Computed values

We ran r²SCAN on a Cd-on-Si substitution in sinoite (disilicon dinitride oxide) (remark: this charge state isn't settled) and found that its d_min(Cd–O), q = -2 is 2.06 Å, its Δr(Cd) from the lattice site, q = -2 is 0.30 Å, its d_min(Cd–N), q = -4 is 2.19 Å and its Δr(Cd) from the lattice site, q = -4 is 0.83 Å. When Cd on In's site in bixbyite In2O3 (Ia-3) (on the 24d site with 6 O neighbours at a mean 2.19 Å) is calculated with HSE06 (remark: this charge state isn't settled), the d_min(Cd–O), q = +1 is 2.14 Å and the Δr(Cd) from the lattice site, q = +1 is 0.03 Å. When a Cd-on-La substitution in A-lanthanum(III) oxide is calculated with r²SCAN (remark: this charge state isn't settled), the d_min(Cd–O), q = +2 is 2.29 Å and the Δr(Cd) from the lattice site, q = +2 is 0.53 Å. We ran DD-RSH-CAM on a Cd-on-Zn substitution in ZnO (zinc(II) oxide) and found that its d_min(Cd–O), q = +2 is 2.06 Å, its Δr(Cd) from the lattice site, q = +2 is 0.59 Å, its d_min(Cd–O), q = 0 is 2.14 Å and its Δr(Cd) from the lattice site, q = 0 is 0.01 Å. When a Cd-on-Ga substitution in β-gallia (Wyckoff position 4i, 6-fold coordinated by O, average bond length 2.00 Å) is calculated with r²SCAN (remark: this charge state isn't settled), the d_min(Cd–O), q = +1 is 2.09 Å, the Δr(Cd) from the lattice site, q = +1 is 0.03 Å, the d_min(Cd–O), q = -1 is 2.15 Å and the Δr(Cd) from the lattice site, q = -1 is 0.11 Å. When a Cd-on-Zr substitution in ZrO2 (zirconium oxide) (No. 29) is calculated with DD-RSH-CAM (remark: this charge state isn't settled), the d_min(Cd–O), q = -2 is 2.16 Å and the Δr(Cd) from the lattice site, q = -2 is 0.07 Å. When a Cd-on-Si substitution in quartz (silicon dioxide) (No. 154) is calculated with r²SCAN, the d_min(Cd–O), q = -1 is 2.03 Å, the Δr(Cd) from the lattice site, q = -1 is 0.65 Å, the d_min(Cd–O), q = -2 is 2.10 Å and the Δr(Cd) from the lattice site, q = -2 is 0.28 Å. We ran DD-RSH-CAM on a Cd-on-Hf substitution in o-hafnium dioxide (No. 29) and found that its d_min(Cd–O), q = 0 is 2.12 Å, its Δr(Cd) from the lattice site, q = 0 is 0.10 Å, its d_min(Cd–O), q = -2 is 2.14 Å and its Δr(Cd) from the lattice site, q = -2 is 0.08 Å.